[RPBE] PbWO4 in I41/amd, compare: structure: RPBE band gap = 4.02 eV [expt.: PbWO4 (scheelite, I41/a): band gap 3.9 eV]
[RPBE] LaIrAs in I41md, compare: mixture: RPBE band gap = 0.00 eV [expt.: band gap 0 eV (a metal, no gap)]